{"formula": "CH₃CH₂CHC* dissociation to CH₂CH₂CHC* + H* at the (211) surface of rhodium", "xc": "rev-vdW-DF2", "TS C···H distance (bond cleavage) [Å]": 1.53, "TS imaginary mode frequency with a frozen slab (absolute value) [cm^-1]": 852, "total net Bader charge of the adsorbed species in the TS geometry [e]": -0.36, "change in forward activation energy on including zero-point energy [eV]": -0.14}
{"formula": "Pt2Mo-type VNi2", "sg": "Immm", "case": "r2SCAN structure, axes a < b < c", "xc": "r2SCAN meta-GGA", "ρ₀λ product along a (constant mean free path approximation) [×10⁻¹⁶ Ω m²]": 4.22, "resistivity–mean free path product for transport along b, constant-λ approximation [×10⁻¹⁶ Ω m²]": 6.59, "resistivity–mean free path product for transport along c, constant-λ approximation [×10⁻¹⁶ Ω m²]": 19.7, "resistivity × mean free path (constant MFP, based on direction-averaged conductivity) [×10⁻¹⁶ Ω m²]": 6.83}
{"formula": "H/AuAl₂(110) (fluorite structure, 1 adatom/cell)", "case": "A = 153 Å² per surface cell", "xc": "r2SCAN meta-GGA", "remark": "the bare face reconstructs in this cell", "avg. Al-H bond length, deposit–substrate [Å]": 1.79}
{"formula": "clean Co(0001) surface", "case": "surface Co atom (bonded to 9 Co, and to Cl and Hf of the adsorbate; 0.1 Å above the adsorbate-free surface's top heavy atom; one of 2 alike) beside intact adsorbed HfCl4, surface coverage 1.19 nm⁻²", "xc": "PBEsol ΔSCF on r2SCAN+rVV10 geometries", "remark": "its lab check passed, but had no case like this; its calibration, in a metal, may not carry over; about the mean of a spin-split line", "binding energy of the Co 2p3/2 photoemission line (zero at the Fermi level, calibrated using one measured line) [eV]": 778.17}
{"formula": "reaction SiCl₃Br(g) → SiCl₂Br(g) + Cl(g)", "xc": "PBE0-D3(BJ)//ωB97X-D3(BJ)", "remark": "not checked against measurements", "bond dissociation energy at 0 K [eV]": 4.49}
{"formula": "surface dissociation step CH₃CHCHCCH* + * → CH₃CCHCCH* + H* on Al/Ir-terminated IrAl(110)", "xc": "RPBE//rev-vdW-DF2", "transition-state energy relative to the adsorbed reactant [eV]": 0.77, "apparent activation energy relative to the gas-phase reactant [eV]": -0.75}
{"formula": "bare, unpassivated (100) TiN", "case": "O atom (bonded to S) of intact adsorbed MeSO3H, surface coverage 0.86 nm⁻²", "xc": "RPBE ΔSCF on r2SCAN+rVV10 geometries", "remark": "its lab check passed, but had no case like this; at best metastable, as a reacted form is lower; the hole is probably overscreened in this small cell; a charge-transfer final state, so the main line may lie higher", "binding energy of the O 1s photoemission line (zero at the Fermi level, calibrated using one measured line) [eV]": 533.81}
{"formula": "gas-phase reaction Al(C2H5)2(MeCp) → Al(C2H5)2 + MeCp", "xc": "r2SCAN-D4//PBE0-D3(BJ)", "remark": "not checked against measurements", "reaction enthalpy Δ_rH at T = 298 K [kJ mol⁻¹]": 310.7}
{"formula": "interstitial H at the coincidence interface of Al3Sc(111) with N-terminated TiN(111)", "case": "one solute atom per 0.87 nm², matched at 1:4 surface cells, rotated by 0°, TiN strained by -3.4% and -3.4%", "xc": "RPBE", "remark": "the same calculation in r2SCAN missed its lab check; an idealized interface, with no sites tried inside the TiN; the conductor would break within itself first", "Rice-Wang ΔW_sep per solute, solute retained on the cleaved Al₃Sc surface (< 0 embrittling) [eV]": -0.37}
{"formula": "the gas-phase ion-pair formation e⁻ + RhBr(CO)3 → Rh(CO)3⁺ + Br⁻ + e⁻", "xc": "r2SCAN-D4//ωB97X-D3(BJ)", "remark": "not checked against measurements", "E_th (thermochemical, 0 K) [eV]": 7.61}
{"formula": "interstitial H near the interface of Al2O3 on Si(001)", "case": "0.2 Å into the Si from interface 2, the lower (001) face of Si against Al2O3, bonded to 1 O at charge +1, bonded to 1 Si at charge -1", "xc": "TASK", "remark": "one site in one model; shallow levels aren't counted", "q(E_F = E_VBM), Si [e]": 1, "stable charge state with the Fermi level at the conduction band minimum of Si [e]": -1}
{"formula": "•Ge≡Ge3 defect near the Al₂O₃/Ge(001) interface", "case": "0.7 Å into the Ge from interface 1, the upper (001) face of Ge against Al2O3, total charge +1, reaction: Ge-H → bare Ge + H in a nearby bond", "xc": "HISS", "remark": "one path at one site in one model; the bonds that change differ from those named; an end point may not be fully relaxed; the path dips below its start; not checked against measurements", "energy of reaction (final minus initial state) [eV]": 0.40}
{"formula": "gas-phase dissociative electron attachment e⁻ + Zn(Me-amd)2 → Zn(Me-amd)⁻ (rearranged) + Me-amd", "case": "Me-amd: N,N'-dimethylacetamidinato", "xc": "r2SCAN-D4//ωB97X-D3(BJ)", "remark": "not checked against measurements", "E_th (thermochemical, 0 K) [eV]": 2.21}
{"formula": "zircon (ZrSiO₄)", "case": "H interstitial defect (Hᵢ), charge +1, atom: Zr with 8 O at 2.09 to 2.49 Å, 2.9 Å from the defect", "xc": "PBEsol ΔSCF on r2SCAN geometries", "remark": "such values missed their lab check, which had only other elements", "Zr 3d core-level binding energy shift from the defect-free crystal [eV]": 0.43}
{"formula": "gaseous PMe", "case": "name: methylphosphorus", "xc": "ωB97M-V//ωB97X-D3(BJ)", "P 3p contribution to the hole orbital after ionisation without geometry relaxation [%]": 93, "H 1s contribution to the hole orbital after ionisation without geometry relaxation [%]": 6, "root-mean-square (RMS) radius of the orbital from which the electron is removed in vertical ionization [Å]": 1.5}
{"formula": "the reaction RuO4(g) + 4 CH3CH(CH3)OH(g) → Ru(s) + 4 CH3C(CH3)O(g) + 4 H2O(g)", "xc": "ωB97M-V with measured sublimation enthalpies", "remark": "this method missed its lab check", "reaction enthalpy at 298 K [eV]": -7.29}
{"formula": "amorphous gallium-zinc oxide (1:1 Ga:Zn)", "case": "Ga atom (bonded to 4 O at 1.81 to 1.86 Å), undefected host, quenched structure no. 1", "xc": "HSE06 on r2SCAN geometries", "remark": "such values missed their lab check; a learned potential made the glass", "⁷¹Ga quadrupole coupling C_Q (eQV_zz/h) [MHz]": -9.0}
{"formula": "HCl on OH/H-terminated AlN(101̄0), one OH per top Al and one H per top N", "case": "coverage 1.08 per nm², reacted: split into Cl (unbound) and H (on O), 1 Cl-H bond opened", "xc": "HSE06-D3//r2SCAN+rVV10", "remark": "not checked against measurements; the surface is metastable, as it has a lower form", "reaction energy for chemisorption from the gas, with reaction at the surface (negative = exothermic) [eV]": -0.84}
{"formula": "amorphous Ga-Zn oxide (Ga:Zn = 2:1)", "case": "O atom (neighbours Ga at 1.90 Å (which has 5 O), Ga at 1.91 Å (3 O), Zn at 1.95 Å (4 O); 2.38 Å from the defect) at an O vacancy holding one H (charge -1; as H on metal; the missing O was bonded to 2 Ga and 1 Zn; nearest metals Ga at 1.4 Å, Zn at 1.5 Å, Ga at 2.1 Å, Zn at 3.1 Å and Ga at 3.3 Å)", "xc": "r2SCAN ΔSCF", "remark": "not checked against measurements; a learned potential made the glass; metals trap two of the electrons, and in HSE06 such forms are almost never as stable as charge +1; without the cell's charged background, about 0.2 eV higher per unit of positive charge", "O 1s chemical shift in binding energy, referenced to the average of all O sites in the defect-free film [eV]": -0.84}
{"formula": "dissociation of adsorbed OH into adsorbed H and O on Mo(321)", "xc": "non-spin-polarized r2SCAN+rVV10//rev-vdW-DF2 in VASP", "remark": "the same calculation in rev-vdW-DF2 missed its lab check; these minima needn't be the lowest", "forward activation energy from the local minimum immediately preceding the transition state [eV]": 0.890, "barrier of the reverse reaction from the nearest minimum on the product side of the transition state [eV]": 1.309}
{"formula": "a-In–Ga–Zn–O with cation ratio In:Ga:Zn = 1:2:1", "case": "Zn atom (neighbours O at 1.89, 2.01, 2.02, 2.07 and 2.41 Å; nearest metal Zn at 2.72 Å; 4.25 Å from the defect) at an O vacancy (charge +1; the missing O was bonded to 2 Ga and 1 Zn; nearest metals Ga at 1.6 Å, Zn at 2.6 Å, Ga at 2.7 Å, Ga at 2.9 Å and Ga at 3.1 Å)", "xc": "LAK on r2SCAN geometries", "remark": "not checked against measurements; a learned potential made the glass; the isotropic part lacks core polarization; this form is never the stable one in HSE06", "⁶⁷Zn Fermi contact coupling constant [MHz]": 8.5, "⁶⁷Zn HFC tensor principal value of least magnitude [MHz]": 7.9, "principal ⁶⁷Zn hyperfine coupling constant of intermediate magnitude [MHz]": 8.4, "largest-magnitude principal value of the ⁶⁷Zn hyperfine tensor [MHz]": 9.2}
{"formula": "a-Al₂O₃ with 7.2 F/nm²", "case": "reaction Al(py)* + pyridine(g) → Al(py)2* (py = pyridine) at a top Al atom (originally bonded to 2 O and 2 F), lateral cell area of 1.11 nm²", "xc": "HSE06-D3(BJ)//r2SCAN+rVV10", "remark": "not checked against measurements; a state may be metastable; crowded by its periodic images; one patch of a glass that a learned potential made; the surface is metastable, as it has a lower form", "reaction energy of the ligand's uptake [eV]": -0.74}
{"formula": "clean W(110) surface", "case": "inhibitor layer of acetic acid (bound by AcOH → C2H3O2* + ½ H2), lateral cell area: 1.48 nm²", "xc": "RPBE//r2SCAN+rVV10", "remark": "r2SCAN+rVV10 missed its lab check on layers' densities and losses", "reaction energy per added molecule from 0 to 0.7 per nm² [eV]": -1.33, "reaction energy per added molecule from 0.7 to 1.3 per nm² [eV]": -1.23, "reaction energy per added molecule from 1.3 to 2.7 per nm² [eV]": -1.20, "reaction energy per added molecule from 2.7 to 3.4 per nm² [eV]": -1.09, "reaction energy per added molecule from 3.4 to 4 per nm² [eV]": -1.11, "reaction energy per added molecule from 4 to 4.7 per nm² [eV]": -1.14}
{"formula": "the aqueous equilibrium [AsO2(OH)2]⁻ + C4H6O6 ⇌ [As(C4H3O6)(OH)3]⁻ + H2O", "case": "ligand, in any protonation state: L-tartrate", "xc": "PBE0-D3(BJ)/SMD//B3LYP-D4 with no outer waters", "remark": "not checked against measurements, and ωB97M-V/SMD's mean absolute error on binding constants is 8.1 log units", "decimal logarithm of the equilibrium constant K at 25 °C": 3.9}
{"formula": "nitrogen-decorated oxygen vacancy close to the a-Al₂O₃/bixbyite-In₂O₃(001) interface", "case": "d_int = 0.1 Å (in a-Al₂O₃, from interface #1)", "xc": "HISS", "remark": "one site in one model; a nearby site is lower; a lower state of another sort isn't counted; a lower structure may be missing; includes a wider rearrangement of the stack; not checked against measurements", "E_bind of N (isolated-atom reference, positive = stable against loss of the atom), same charge +2 with and without the atom [eV]": 3.52, "energy needed to detach the bound N as a free atom when E_F lies at the bixbyite In₂O₃ valence band maximum (VBM) [eV]": 5.58, "nitrogen binding energy referenced to the isolated atom (Fermi energy at the center of the bixbyite In₂O₃ bandgap, positive if favorable) [eV]": 3.81}
{"formula": "nitrided SiO₂/4H-SiC(112̄0)", "case": "C atom (bonded to 1 H at 1.10 Å and 3 Si at 1.87 Å; 0.7 Å into the 4H-SiC from the interface) in a stack", "xc": "HSE06 hybrid DFT", "remark": "one small model of the interface", "ground-state IAO charge of C [e]": -1.05}
{"formula": "B2 RuAl", "sg": "Pm3̄m", "case": "substitutional Sn on the Ru site (SnRu)", "xc": "DFT (PBEsol)", "remark": "not checked against measurements", "triply degenerate eigenvalue of the elastic dipole tensor (> 0 for dilatation of the crystal) [eV]": 11.6}
{"formula": "alpha-quartz SiO2", "sg": "P3221", "case": "vacancy of O next to interstitial H, charge +1, atom: Si with 4 O at 1.58 to 1.82 Å, part of the defect", "xc": "HSE06 ΔSCF on r2SCAN geometries", "remark": "such values missed their lab check; the frozen core may make Si's shifts 10 to 20% too large", "Si 2p core-level binding energy shift from the defect-free crystal [eV]": 1.80}
{"formula": "CH₃CH₂CH₂ adsorbed on the Al/Co-terminated CoAl(110) surface", "xc": "rev-vdW-DF2", "remark": "this method missed its lab check", "ΔE_form (ref. CH₄(g) and H₂(g)) [eV]": 1.48}
{"formula": "electron-induced dipolar dissociation of gaseous MoOBr₄ into Br⁻ and MoOBr₃⁺", "xc": "CCSD(T)//ωB97X-D3(BJ)", "remark": "not checked against measurements; some of this molecule's thresholds have a large triples correction", "E_th (thermochemical, 0 K) [eV]": 6.37}
{"formula": "gaseous TaF5(OH2)", "case": "name: aquapentafluorotantalum", "xc": "r2SCAN-D4//ωB97X-D3(BJ)", "remark": "not checked against measurements", "IE_v [eV]": 12.89, "adiabatic ionization potential with rearrangement of the cation [eV]": 11.67, "vertical electron affinity [eV]": 0.41, "EA_ad [eV]": 0.47, "E(neutral) − E(anion) at the anion's equilibrium geometry [eV]": 1.67}
{"formula": "monoclinic ReGe₂", "sg": "C2/m", "case": "r2SCAN-optimized geometry with lattice parameters b < c < a", "xc": "r2SCAN + Boltzmann transport with a constant mean free path", "remark": "this method missed its lab check; the bands' parts of the mean Hall coefficient nearly cancel, so unequal scattering could change even its sign; so anisotropic that a polycrystal's value can lie far from the mean", "Hall carrier concentration n_H at 295 K (from the magnitude of the mean R_H) [×10²² cm⁻³]": 2.01, "μ_Hall/ℓ (T = 295 K, MFP ℓ in nm) [cm2/V·s]": 0.836}